Simulation summary

BiSb$_{3}$Te$_{6}$ (space group R3m), p-type carriers
functional: HSE06+SOC
thermoelectric power at 600 K and a carrier density of 1e+21 cm⁻³: 42 uV/K

Bi4GeSe7 (space group P-3m1), holes
functional: r2SCAN+SOC
remark: The undoped crystal's own electrons and holes change the coefficient by 10 μV/K or more up to 10¹⁸ per cm³ at 300 K, up to 10¹⁹ at 600 K and up to 10²⁰ at 900 K, and the second set's often at heavier doping and lower temperature too. Those values, of which some even have their sign reversed, hang on the gap, and on giving electrons and holes the same relaxation time. r2SCAN usually makes a gap too narrow. HSE06 gives these bands a gap of 0.23 eV
thermoelectric power at 600 K and a carrier density of 1e+18 cm⁻³: -11 uV/K